First-principles data

Y2CBr2 (R-3m), sheet, 1 layer | optB88-vdW | valence band maximum below the vacuum level 6.07 eV
RbAgC2 (P4/mmm), (110) surface, 9.5 Å film | r2SCAN+rVV10 | valence band maximum below the vacuum level 5.05 eV
SnGe4S2Se3(11-20) slab (R3m), 7.8 Å thin film | DFT (PBEsol) (remark: doubtful: the cells may differ in a second way, such as a distortion that only some of them made, so their differences needn't come from the stated change) | valence band maximum below the vacuum level 4.84 eV
Mo2RuTe4(001) slab (P-1), 14.1 Å thin film | hybrid DFT (HSE06) | valence band maximum below the vacuum level 5.09 eV
Li2UBr6 (C2/m), (110) surface, 11.4 Å film | DFT (PBEsol) | valence band maximum below the vacuum level 5.04 eV
In2AlAs2Sb (Cm), (010) surface, 4.3 Å film | DFT (r2SCAN) | valence band maximum below the vacuum level 5.37 eV
Li2CaAg2P2(10-11) slab (R-3m), 10.9 Å thin film | DFT (PBEsol) | valence band maximum below the vacuum level 3.54 eV
K4BeP2(11-20) slab (R-3m), 11.0 Å thin film | r2SCAN+D3(BJ)-ATM | valence band maximum below the vacuum level 2.67 eV
LiAlP2S6, nanosheet | hybrid DFT (HSE06) | valence band maximum below the vacuum level 7.19 eV
NbVO5(010) slab (P21/m), 9.2 Å thin film | HISS | valence band maximum below the vacuum level 8.33 eV
CaZnSbH (R-3m), (11-20) surface, 10.8 Å film | DFT (r2SCAN) | valence band maximum below the vacuum level 4.36 eV
Rb2MgCl2Br2 (I4/mmm), (001) surface, 8.4 Å film | PBEsol+D3(BJ) | valence band maximum below the vacuum level 5.97 eV
Ga5As4Sb(100) slab (I-4m2), 8.1 Å thin film | DFT (r2SCAN) | valence band maximum below the vacuum level 4.91 eV
InBiTe2 (R3m), (11-20) surface, 11.0 Å film | DFT (r2SCAN) | valence band maximum below the vacuum level 4.49 eV
SiSn(001) slab (Fmmm), 21.9 Å film with H-terminated surfaces | hybrid DFT (HSE06) | valence band maximum below the vacuum level 4.19 eV
YTaN2O(100) slab (Pnma), 11.4 Å thin film | HISS+SOC | valence band maximum below the vacuum level 6.51 eV
In4AlP2Sb3(010) slab (Imm2), 4.4 Å thin film | WC | valence band maximum below the vacuum level 4.49 eV
Hg2ZnS3(010) slab (Cmc21), 7.0 Å thin film | optB88-vdW | valence band maximum below the vacuum level 5.89 eV
cadmium germanium nitride(110) slab (I-42d), 6.9 Å thin film | hybrid DFT (HSE06) | valence band maximum below the vacuum level 6.12 eV
HgGeSe(11-20) slab (P3m1), 5.9 Å thin film | WC | valence band maximum below the vacuum level 4.30 eV
ZrSnSe4 (P21/m), nanosheet, 1L | optB86b-vdW | valence band maximum below the vacuum level 5.99 eV
KNaCdSnS4(100) slab (I-4), 13.9 Å thin film | hybrid DFT (HSE06) | valence band maximum below the vacuum level 6.65 eV
ilmenite-type zinc metasilicate(11-20) slab (R-3), 9.5 Å thin film | hybrid DFT (HSE06) | valence band maximum below the vacuum level 8.23 eV
SiSb2Te4 (R-3m), nanosheet, N = 2 layers | hybrid DFT (HSE06) | valence band maximum below the vacuum level 4.70 eV
Rb2PdH4(100) slab (I4/mmm), 15.0 Å thin film | r2SCAN+rVV10 | valence band maximum below the vacuum level 4.71 eV
Al3BNP3(010) slab (Cm), 5.2 Å thin film | HSE12 | valence band maximum below the vacuum level 5.78 eV
In5As4Sb(100) slab (Imm2), 6.6 Å thin film | HISS+SOC | valence band maximum below the vacuum level 5.39 eV
SrMg2F6(11-20) slab (P-31m), 10.5 Å thin film | DFT-LDA | valence band maximum below the vacuum level 8.65 eV
CdHg4SSe4 (Imm2), (010) surface, 4.3 Å film | DFT (PBEsol) | valence band maximum below the vacuum level 5.40 eV
NaGaAs(001) slab (C2/m), 21.3 Å thin film | rVV10 | valence band maximum below the vacuum level 3.11 eV
MnGeCl4 (C2/m), nanosheet, N = 2 layers | MS0 | valence band maximum below the vacuum level 6.81 eV
GeSiC(110) slab (I41md), 4.7 Å thin film | DFT (r2SCAN) | valence band maximum below the vacuum level 3.89 eV